First-principles data

compound	system	method	mean Bader charge per atom for 2 Al atoms lying 1.5 Å from the defect center [e]	Al Bader charge (one atom, 2.2 Å from the defect center) [e]	O Bader charge (one atom, 2.2 Å from the defect center) [e]	Al Bader charge (one atom, 2.3 Å from the defect center) [e]	mean Bader charge per atom for 2 O atoms lying 2.4 Å from the defect center [e]	Al Bader charge (one atom, 2.8 Å from the defect center) [e]
sapphire (Al2O3)	N at the O position next to an O-site vacancy, q = -1	r2SCAN	2.45	1.90	-1.70	2.49	-1.69	1.72